Calculated properties

According to rev-vdW-DF2, Te3Se [C2/m] has a formation enthalpy of 0.04 eV atom⁻¹. According to r2SCAN+rVV10, GaSiTe [R-3m] has a ρ of 4.69 g/cm3, an energy above the convex hull of competing phases of 25 meV per atom and a cohesive energy of 3.70 eV atom⁻¹. At the G0W0 with the Wannier-Mott model (from r2SCAN) level, wurtzite GaN [P63mc] (remark: with the binding by the Wannier-Mott model) shows a calculated G0W0+BSE optical gap of 3.44 eV. Measurements on it find a band gap of 3.39 eV (wurtzite, 298 K). At the GGA-PBEsol level, Ca$_6$O$_8$Zr [Fm$\bar{3}$m] (temperature: 300) shows a maximum directional κ$_{lat}$ at T = 300 K from the phonon BTE with PBEsol force constants of 6.69 W/m·K, an average κ$_L$ at 300 K without isotope scattering (PBEsol, phonon BTE) of 6.75 W/m·K, a four-phonon scattering fraction for heat-carrying phonons at 300 K (BTE, PBEsol) of 5.4 %, a mean free path at which the normalised cumulative κ$_{ph}$ reaches 0.5 at 300 K in PBEsol BTE calculations of 58.4 nm, a PBEsol lattice thermal conductivity κ$_a$ at T = 300 K from the Peierls–Boltzmann equation of 6.69 W/m·K and a κ$_{ph}$,b (300 K, PBEsol BTE) of 6.69 W/m·K. At the AMSET without the carriers' screening of phonons (r2SCAN's bands fitted to HSE06's, without spin-orbit coupling) level, ordered AgGaTe$_{0.5}$S$_{1.5}$ [C2] (temperature: 600, bands: hse06, carriers: holes, doping: 19) shows a μ$_p$ at 600 K from AMSET of 4 cm² V⁻¹ s⁻¹, a hole drift mobility along the second-best axis at T = 600 K from AMSET of 4 cm² V⁻¹ s⁻¹, a fraction of hole scattering due to polar phonons in the pure crystal at 600 K of 88 %, an intrinsic hole–polar-phonon scattering rate at 600 K of 215.4 per ps, a hole mobility at p = 10¹⁹ cm⁻³ and 600 K (AMSET) of 4 cm² V⁻¹ s⁻¹ and a p-type conductivity at p = 10¹⁹ cm⁻³ and 600 K (AMSET) of 6 S/cm. According to r2SCAN+U with independent particles and r2SCAN+U's gap, at long wavelengths, SrCaMnO4 [I4mm] has a Δn(ω→0) in the IPA of 0.001 and an independent-particle refractive index in the long-wavelength limit of 2.38. At the r²SCAN level, the (11$\bar{2}$0) InMg$_2$Pd$_3$ surface [R$\bar{3}$m] shows a surface energy γ of 0.93 J m-2. At the Boltzmann equation in r2SCAN+U level, As$_2$CuO$_8$Sr$_2$ [C2/m] shows a coherence fraction κ$_C$/κ$_L$ at 300 K (r2SCAN+U, BTE) of 19.00 % and a r2SCAN+U BTE mode-averaged phonon linewidth normalized by frequency at 300 K of 5.00 %. At the r²SCAN level, a (10$\bar{1}$)-oriented surface of larnite (dicalcium silicate) shows a surface energy γ of 1.02 J m-2. At the Meep, on r2SCAN+U with the gap of HSE06 level, CuGd$_3$O$_6$ [P$\bar{1}$] shows a wire-grid extinction ratio (ER) at λ = 248 nm of 5.1 dB and a WGP transmittance at 248 nm of 79 %. According to r²SCAN, tantalum diarsenide [C2/m] has a bulk elastic modulus of 144 GPa. According to r2SCAN+rVV10, Cd$_3$MnTe$_4$ [Pmm2] has a rigidity modulus of 13 GPa and an E-modulus of 36 GPa.